Calculated properties

crystal & symmetry & system & theory & remark & result \\
\hline
CNH adsorbed on Cu(111) & - & - & rev-vdW-DF2 & this method missed its lab check & ΔE$_f$ (vs. CH$_4$(g), NH$_3$(g), H$_2$(g)) 2.67 eV \\
MeSH adsorbed on amorphous Al2O3 with 7.2 OH per nm² & - & 0.90 intact molecules per nm² & rev-vdW-DF2//r2SCAN+rVV10 & not checked against measurements; one small patch, and a learned potential made the glass; the surface is metastable, as it has a lower form & E$_{slab}$+ads − E$_{slab}$ − E$_{ads}$,free -0.73 eV \\
polar orthorhombic ZrO$_2$ containing Sn on 6.25% of cation sites and uncompensated V_O on 1.56% of O sites & - & mechanically free, single Zr$_{30}$Sn$_2$O$_{63}$ SQS, monodomain, long axis as 1, polarization as 3, sign of P taken from the fluorite reference & DFT-PBEsol & not checked against measurements & d33 piezoelectric coefficient -2.3 pm/V; d31 piezoelectric coefficient -3.7 pm/V; d32 piezoelectric coefficient -3.6 pm/V; d15 piezoelectric coefficient -4.4 pm/V; d24 piezoelectric coefficient 9.3 pm/V; piezoelectric strain coefficient d33,f of a laterally clamped film, along c -4.50 pm/V \\
Y-for-Mo substitution in a freestanding 2H-phase MoSe$_2$ monolayer & - & - & r2SCAN+rVV10 & not checked against measurements & defect formation energy in the neutral charge state, with chemical potentials set by hcp Y and bcc Mo 0.11 eV \\
stepped 4H-SiC(000$\bar{1}$) surface with bilayer steps, H-terminated except at the reaction site & - & reaction SiH3* + H* → SiH2* + H2(g) (elimination from an adsorbed fragment; the group's H leaves with the other site's H) at an atom of a step's edge and the lower terrace's nearest (Si-SiH3 and C-H), A = 2.62 nm² per surface cell & transition-state theory on r2SCAN+rVV10 & not checked against measurements & common logarithm of the reaction rate constant over the barrier (s⁻¹) at T = 1100 °C 1.5; common logarithm of the reaction rate constant over the barrier (s⁻¹) at T = 1350 °C 3.3; common logarithm of the reaction rate constant over the barrier (s⁻¹) at T = 1600 °C 4.5 \\
one Ar atom on free-standing graphene with a six-atom hole (one ring) whose 6 rim atoms each carry one H & - & - & HSE06-D3(BJ) on r2SCAN+rVV10 geometries & r2SCAN+rVV10 missed its lab check on the few such cases measured & physisorption energy (negative if bound) -0.120 eV \\
amorphous Ga-Zn-O with Ga:Zn = 1:5 & - & O atom (bonded to 4 Zn; 3.92 Å from the defect) at an O vacancy (charge +2; the missing O was bonded to 4 Zn; nearest metals Zn at 2.3 Å, Zn at 2.7 Å, Zn at 2.8 Å, Zn at 3.4 Å and Zn at 3.7 Å) & HSE06 on r2SCAN geometries & such values missed their lab check; a learned potential made the glass & ¹⁷O quadrupolar coupling constant C_Q -1.71 MHz \\
amorphous HfO$_2$ surface bearing 6.7 OH groups per nm² & - & HfCl4 adsorbed on a full inhibitor layer of acetic acid (bound by AcOH + OH* → C2H3O2* + H2O; 6.7 per nm²), in-plane cell area 1.19 nm², pressure of the gas 10 Pa & transition-state theory on rev-vdW-DF2//r2SCAN+rVV10 & not checked against measurements; one patch of a glass that a learned potential made; with estimated vibrations & base-10 logarithm of the equilibrium fractional coverage of the intact adsorbate at 250 °C, without reactions -2.4 \\
reaction cyclo[CH(SiH2)CHCHCHCH]* → (Cp)* + SiH2* on Si-terminated ZrSi2(021) (axes c < a < b) & - & - & optB88-vdW//rev-vdW-DF2 & the same calculation in rev-vdW-DF2 missed its lab check & activation barrier relative to the adsorbed reactant 0.75 eV \\
zinc-blende GeSi & F-43m & interstitial Zn, ordered model, neutral & r2SCAN + T-matrix and Boltzmann transport & this method missed its lab check; the real, disordered material conducts heat much less well & 300 K lattice thermal conductivity at a defect density of 1E17 cm-3 127 W/(m K); lattice thermal conductivity κ$_L$ (300 K, 1e18 defects/cm³) 122 W/(m K); lattice thermal conductivity (LTC) with 1 × 10^19 defects/cm^3 at T = 300 K 95.0 W/(m K); lattice contribution to the thermal conductivity at 300 K with 1 × 10²⁰ defects per cm³ 48.4 W/(m K); k$_L$ (300 K, defect conc. 1e21 cm⁻³) 18.6 W/(m K) \\
reaction 1/2 [RhCl(PF3)2]2(g) + 1/2 SiH4(g) → Rh(s) + 2 PF3(g) + 1/2 SiCl2(g) + H2(g) & - & - & optB88-vdW//rev-vdW-DF2 & this method missed its lab check, putting depositions too far uphill & reaction energy from total electronic energies 1.00 eV; Gibbs free energy of reaction at 200 °C and 1 bar partial pressure of each gas -1.01 eV; Gibbs free energy of reaction at 300 °C and 1 bar partial pressure of each gas -1.39 eV; Gibbs free energy of reaction at 400 °C and 1 bar partial pressure of each gas -1.76 eV \\
gaseous WH2F3 & - & name: trifluorodihydridotungsten & r2SCAN-D4//ωB97X-D3(BJ) & not checked against measurements; a ground state's spin is unsure & adiabatic electron affinity (EA_a) 2.05 eV; anion vertical detachment energy 2.36 eV \\
α-cristobalite SiO$_2$(101) surface with a single-silanol density of 4.9 nm⁻² & - & reaction O-SiH3* + N2H4 → O-SiH2(NHNH2)* + H2 (co-reactant's ligand exchange; following O-H* + SiH3(NiPr2) → O-SiH3* + HNiPr2; the grafted Si is bonded to one O of the surface), A = 1.63 nm² per surface cell & transition-state theory on RPBE//r2SCAN+rVV10 & r2SCAN+rVV10 missed its lab check on barriers; a higher saddle may lie on the way & log10 of the rate in s⁻¹ per unoccupied site for gas-phase reactant at 1 Torr crossing the barrier at 100 °C -14.2; log10 of the rate in s⁻¹ per unoccupied site for gas-phase reactant at 1 Torr crossing the barrier at 200 °C -11.2; log10 of the rate in s⁻¹ per unoccupied site for gas-phase reactant at 1 Torr crossing the barrier at 300 °C -9.2; log10 of the rate in s⁻¹ per unoccupied site for gas-phase reactant at 1 Torr crossing the barrier at 400 °C -7.8; log10 of the rate constant in s⁻¹ from the adsorbed state at 100 °C -7.4; log10 of the rate constant in s⁻¹ from the adsorbed state at 200 °C -3.4 \\
ordered Hf$_{0.5}$Zr$_{0.5}$O$_2$ & Cmmm & As on the Zr site (As$_\text{Zr}$), using elemental reference phases for the atomic chemical potentials & DFT-HSE06 & a hybrid suits this metal reservoir poorly; not checked against measurements & energy of defect formation with the Fermi level at the gap centre 8.29 eV; thermodynamically stable charge state at E$_F$ = E$_{VBM}$ + E$_g$/2 1 e; formation energy at the VBM for charge state +1 5.63 eV; formation energy at the VBM for charge state -1 11.21 eV \\
InGaZnO$_4$ in the amorphous state & - & O atom (neighbours Ga at 1.92 Å (which has 5 O), Zn at 1.98 Å (5 O), Zn at 2.02 Å (4 O), In at 2.24 Å (6 O)), quenched sample #7, defects: none, rearranged to lower energy, broadening: 1 eV, energy calibration: measured ZnO peak & r2SCAN with a full core hole & not checked against measurements; a learned potential made the glass & peak absorption cross section at the oxygen K edge (1st peak out of 3) 1.25 Mb; σ$_{peak}$ (O K-edge, 2nd of 3 peaks) 0.57 Mb; absolute height of the 3rd of 3 oxygen K-edge absorption peaks 0.76 Mb \\
Pca2₁ Hf$_{0.5}$Zr$_{0.5}$O$_2$ with 12.5% Sn on the cation sites & - & σ = 0, Hf$_{14}$Zr$_{14}$Sn$_4$O$_{64}$ SQS (one configuration), homogeneous P reversal through Pbcm, O anions traversing the metal planes & DFT (LDA) & the same calculation in r2SCAN+rVV10 missed its lab check; real films switch at far lower fields & ideal coercive field from the steepest point of the switching energy profile, forward 15.4 MV/cm; intrinsic E$_c$ from the steepest slope of the path (backward) 15.5 MV/cm \\
gas-phase reaction SiH3OCH(CH2N(CH3)2)(CH3) → Hdmap + SiH2 & - & Hdmap: 1-dimethylamino-2-propanol & optB88-vdW//PBE0-D3(BJ) & the same calculation in ωB97M-V missed its lab check on main-group barriers; the saddle lies below the separated products & one-step enthalpy of activation, 298 K 236.5 kJ mol⁻¹ \\
adsorbate-free Ru(0001) & - & band of the antisymmetric Ru-S stretch of S bonded to C and three Ru (one mode per cell) at the reacting site after the step EtSH → SEt* + H* (EtSH dissociates at a bond to H), in-plane cell area of 1.0 nm² & rev-vdW-DF2 & not checked against measurements; the product may have lower forms & absolute IR intensity A per cell (E-field perpendicular to the surface) 0.0 km/mol \\
Mo/Mo(110), single adatom at a close-packed step with alternating Mo and Ge edge atoms & - & - & r2SCAN+rVV10 & this method missed its lab check on metal adatoms; the adatom is metastable, as it's lower once it enters or rearranges the surface; the slab's magnetism may be an artefact; the added element's arrangement is assumed & E$_{ads}$(step foot) relative to the gas-phase atom (negative = exothermic) -5.179 eV \\
rock-salt MgO with 6 Be for Mg in 16 formula units & - & one quasi-random cell, stress-free, space group P1, pseudocubic axes a ≤ b ≤ c, single domain at 0 K and fixed strain & r2SCAN+rVV10 with PBEsol's Born charges and ε∞ & this method missed its lab check; the rock-salt cell is probably only metastable; the rock-salt cell is far from its ideal form; r2SCAN+rVV10 misses the rise in permittivity seen in real (Be,Mg)O films & lowest principal static k-value 7.60; median eigenvalue of the static permittivity tensor ε$_s$ 9.51; static relative permittivity ε$_r$ (maximum principal value) 11.1 \\
amorphous Ga-Zn-O with Ga:Zn = 1:2 & - & Zn atom (bonded to 4 O at 1.87 to 2.00 Å), pristine, quenched model 2 & LAK on r2SCAN geometries & such values missed their lab check; a learned potential made the glass & ⁶⁷Zn quadrupole coupling C_Q (eQV_zz/h) -17.1 MHz \\
the reaction Al(CH3CH(CH2)CH3)2(EtCp)* → Al(CH3CH(CH2)CH3)(EtCp)* + CH3CH(CH2)CH3* on Al/Ir-terminated IrAl(110) & - & - & r2SCAN+rVV10//rev-vdW-DF2 & this method puts whole depositions too far uphill & ΔE$_{rxn}$ (species adsorbed separately) -0.41 eV \\
amorphous Si3N4 with 4.3 NH2 and 4.3 NH per nm² & - & etch step (*N)3Si(NH2) + HF(g) → (*N)2SiF(NH2) + *NH (HF breaking the Si-N back bond, with a neighbouring group of the surface as the proton's relay), at the Si that starts bonded to N at 1.73, N at 1.73, N at 1.79 and N at 1.79 Å, whose 1.79 Å bond breaks, 1.16 nm² cell & HSE06-D3(BJ)//r2SCAN+rVV10 & its edge-sharing tetrahedra may be unusually reactive; one patch of a glass that a learned potential made; one site of one small amorphous model; the surface is metastable, as it has a lower form & calculated E$_g$ of the thin slab with adsorbed products, surface states included 4.30 eV \\
wurtzite GaN & P63mc & F on N's site next to a vacancy of Ga, charge 0, spin 1/2, about C1 symmetry, nucleus: N with 4 Ga at 1.94 to 1.96 Å, 2.98 Å from the atom with the most spin & PBEsol on HSE06 geometries & - & ¹⁴N isotropic hyperfine coupling constant 3.22 MHz; axial part b of the ¹⁴N hyperfine interaction (A∥ = a$_{iso}$ + 2b) 1.89 MHz; C$_Q$(¹⁴N) 0.10 MHz; spin density integrated over the atom's Voronoi cell 0.035 electrons \\
amorphous In-Ga-O with In:Ga = 1:2 & - & O atom (bonded to 3 Ga; 3.38 Å from the defect) at interstitial H (charge +1; as a hydroxyl; nearest metals Ga at 2.3 Å, In at 2.5 Å, Ga at 2.7 Å, Ga at 2.8 Å and In at 3.1 Å) & LAK on r2SCAN geometries & such values missed their lab check; a learned potential made the glass; the sign means little, as η is near 1 & ¹⁷O quadrupolar coupling constant C_Q 4.32 MHz \\
Bi adatom on freestanding h-BN (monolayer) with a Stone-Wales bond-rotation defect & - & as adsorbed, incident from above & r2SCAN+rVV10 & the atom heals the defect & q$_{Bader}$(Bi) 0.03 e; Bi magnetic moment (Hirshfeld) 2.82 Bohr magnetons; total spin moment of the cell 3 Bohr magnetons; nearest-neighbour Bi–N distance 3.55 Å; nearest-neighbour Bi–B distance 3.77 Å \\
cleavage of the GeCl$_4$–NH$_3$ bond in gas-phase GeCl$_4$(NH$_3$) & - & - & PBE0-D3(BJ)//ωB97X-D3(BJ) & not checked against measurements & bond dissociation energy D_0 0.16 eV \\
an isolated pair of neutral Co and Pb atoms & - & lowest electronic state found, head-on collision, by centre-of-mass energy & scalar-relativistic ωB97M-V & not checked against measurements & minimum internuclear distance at a collision energy of 300 eV 0.899 Å; minimum internuclear distance at a collision energy of 1000 eV 0.664 Å; minimum internuclear distance at a collision energy of 3000 eV 0.4864 Å \\
Cu$_2$O(100) model of the Cu native oxide, with 5.6 bridging OH sites per nm² & - & reaction Ru(tmm)(CO)3 → Ru(tmm)(CO)2* + CO (Ru(tmm)(CO)3 = tricarbonyl(trimethylenemethane)ruthenium) at a full inhibitor layer of (dimethylamino)trimethylsilane (bound by SiMe3(NMe2) + H* → SiC3H9* + C2H7N; 2.8 per nm²), less one molecule per cell,, A = 1.43 nm² per cell & HSE06-D3(BJ)//r2SCAN+rVV10 & not checked against measurements & TS energy relative to separated reactants 1.46 eV; surface reaction barrier starting from the adsorbed state 2.28 eV; transition-state energy difference between the inhibited and uninhibited surfaces (inhibited − uninhibited, each at its best site) 0.43 eV; reaction energy before product desorption, relative to the separated reactants 1.11 eV; net reaction energy with reactants and products at infinite separation 0.85 eV \\
a-Si:H with 10 at.% H (H$_{12}$Si$_{108}$ model) & - & reaction Si-Si + H2O → Si-OH + H-Si of one molecule with one Si-Si bond, on average for 3 bonds taken as representative & r2SCAN+rVV10 & barely checked against measurements; a learned potential made the glass; probably about 0.2 eV too low, to judge by coupled cluster on molecules; many such bonds gave no path; at some sites a higher saddle may lie on the way & E$_{act}$ with respect to the molecule's most favorable state next to the bond 1.02 eV \\
In$_2$O$_3$ in the amorphous state & - & O atom (bonded to 3 In; 2.63 Å from the defect) at an O vacancy (charge +2; the missing O was bonded to 4 In; nearest metals In at 2.2 Å, In at 2.3 Å, In at 2.3 Å, In at 2.7 Å and In at 3.6 Å) & DFT-r2SCAN & such values missed their lab check; a learned potential made the glass; includes a lasting rearrangement of the glass & ¹⁷O quadrupolar coupling constant C_Q 5.14 MHz; asymmetry parameter η of the electric field gradient tensor 0.19 \\
CGaY$_3$ & Pm$\bar{3}$m & r²SCAN geometry & HSE06 + Boltzmann transport with a constant mean free path & not checked against measurements; its Fermi surface is small, so slight doping could change this greatly & transverse ordinary magnetoresistance Δρ/ρ$_0$ (three-axis mean, B × mean free path = 100 T·nm) 7.8 %; transverse ordinary magnetoresistance Δρ/ρ$_0$ (three-axis mean, B × mean free path = 1000 T·nm) 250 %; longitudinal orbital MR (three-axis average, field × mean free path = 100 T nm) 1.8 %; longitudinal orbital MR (three-axis average, field × mean free path = 1000 T nm) 13 % \\